{"formula": "MoFeNi2P2", "sg": "Amm2", "case": "-2% biaxial strain parallel to (001)", "xc": "DFT-PBEsol", "lattice parameter a [Å]": 7.093, "b-axis lattice constant [Å]": 9.712, "c [Å]": 5.835, "mass per unit volume [g/cm^3]": 8.207, "mean NN distance [Å]": 2.232, "minimum distance from Fe to its nearest neighbors [Å]": 2.277}